SnPtSSe$_{3}$ (P3m1, #156), P on the Se site (site 1 of 3), 1 out of 12 by r2SCAN+D3(BJ)-ATM (remark: doubtful: it includes the strain energy of another functional's geometry) -> substitution energy 0.82 eV
PbSn$_{3}$O$_{4}$ (Amm2, #38), sheet, layer count 2 by LDA -> hole mass (harmonic mean over directions) 1.690 m_e
ordered NbAl$_{2.5}$Ga$_{0.5}$ (C222, #21) by MACE-MPA-0 (machine-learned potential) -> volume 15.5 Å³/atom
orthorhombic nickel germanide (Pnma, #62), (0 0 1) surface, 5.7 Å thin film by PBEsol -> surface energy 1.61 J/m2
Na$_{3}$Cl$_{2}$Br (I4/mmm, #139), (1 1 0) surface, 5.7 Å thin film by r2SCAN -> mean distance to the nearest neighbour 2.776 Å, distance between the film's outermost nuclei 3.220 Å, shortest distance between two atoms 2.733 Å
PdSi (P213), (001) surface, 7.3 Å film by PBE -> surface energy 0.58 J/m2
WMoS$_{2}$Se$_{2}$ (Cm, #8), sheet, layer count 5 by PBE+D3(BJ) -> electron affinity 4.12 eV
hcp Ru (P63/mmc), (10-10) surface, 7.0 Å film by PW91 -> work function 4.87 eV; vs observed: work function = 4.6 eV (single crystal, (10-10) face, recommended from several methods)